First-principles data

compound  symmetry  theory  remark  energy of mixing from V2MnRu3 and V2MnIr3 in the P4/mmm structure [meV/atom]
V2MnIr2Ru  I4mm  HSE06 hybrid DFT  doubtful: the cell and its end members may not have kept one structure  -33.39